Computed values

When a neutral Fr vacancy in FrRb2Ag3Sb2 (space group R-3m) (32-atom cell, from the pure elements) is calculated with r2SCAN+D4 (remark: doubtful), the formation energy is 2.39 eV.
When a neutral vacancy on the oxygen sublattice in hexagonal KAs₄O₆Br (space group No. 191) (vs. pure elements, 36 atoms/cell) is calculated with r2SCAN+D3(BJ)-ATM (remark: doubtful: it includes the strain energy of another functional's geometry), the formation energy is 3.71 eV.
When a neutral vacancy on the copper sublattice (site 2 of 2) in tetragonal Cu₃SiTe₄ (space group No. 121) (vs. pure elements, 32 atoms/cell) is calculated with r2SCAN+SOC (remark: doubtful: it includes the strain energy of another functional's geometry), the formation energy is 0.60 eV.
We ran vdW-DF2 on a neutral vacancy on the fluorine sublattice in orthorhombic BiSF (space group No. 62) (vs. pure elements, 24 atoms/cell) (remark: doubtful: it includes the strain energy of another functional's geometry) and found that its formation energy is 4.38 eV.
We ran r2SCAN meta-GGA on a neutral vacancy on the tin sublattice (site 1 of 4) in a sheet of ZnSn₄MgO₆ (vs. pure elements, 36 atoms/cell) and found that its formation energy is 2.89 eV.
We ran SevenNet-l3i5 (machine-learned potential) on a neutral Ru-on-Rh antisite (next to 2 Pt, 6 Rh and 4 Ru) in Ru5Rh4Pt (space group Pm) (40-atom cell, from the pure elements) and found that its formation energy is -0.08 eV.
When a neutral Se vacancy in VNi3Se4 (space group P-43m) (32-atom cell, from the pure elements) is calculated with DFT (PBEsol), the formation energy is 3.10 eV.
When neutral interstitial hydrogen in cubic NiPd₇ (space group No. 225) (Ni-rich case, periodic cell with 32 atoms) is calculated with r2SCAN meta-GGA, the formation energy is -0.03 eV.
When a neutral Ru-on-Ni antisite in Ru3NiAl4 (space group I4/mmm) (32-atom cell, from the pure elements) is calculated with MS-PBEl (remark: doubtful: it includes the strain energy of another functional's geometry), the formation energy is 0.35 eV.
When neutral gold on the lanthanum site in tetragonal Sn₄Au₃AgLa₂ (space group No. 115) (vs. pure elements, 30 atoms/cell) is calculated with SevenNet-0 (machine-learned potential), the formation energy is 3.15 eV.
When neutral calcium on the strontium site in tetragonal Ir₂CaSrSi₂ (space group No. 99) (vs. pure elements, 24 atoms/cell) is calculated with vdW-DF-cx (remark: doubtful: it includes the strain energy of another functional's geometry), the formation energy is 0.01 eV.
We ran PET-OMat-S (machine-learned potential) on a neutral vacancy on the barium sublattice (site 1 of 3) in tetragonal Ag₄AuBa₅ (space group No. 123) (vs. pure elements, 40 atoms/cell) and found that its formation energy is 1.12 eV.
We ran HSE06 hybrid DFT on neutral calcium on the copper site in tetragonal Cu₂Mg₂Ca (space group No. 139) (vs. pure elements, 25 atoms/cell) (remark: doubtful: it includes the strain energy of another functional's geometry) and found that its formation energy is 1.97 eV.
When a neutral vacancy on the carbon sublattice (next to 2 Ta and 4 Ti) in tetragonal TaTiC₂ (space group No. 123) (vs. pure elements, 32 atoms/cell) is calculated with r2SCAN meta-GGA, the formation energy is 1.05 eV.
When a neutral vacancy on the sulfur sublattice in rhombohedral Cs₃PS₃ (space group No. 160) (vs. pure elements, 28 atoms/cell) is calculated with SG4 (remark: doubtful: it includes the strain energy of another functional's geometry), the formation energy is 2.31 eV.
We ran SevenNet-0 (machine-learned potential) on a neutral vacancy on the indium sublattice in tetragonal InAgGeSe₄ (space group No. 82) (vs. pure elements, 35 atoms/cell) (remark: doubtful) and found that its formation energy is 2.36 eV.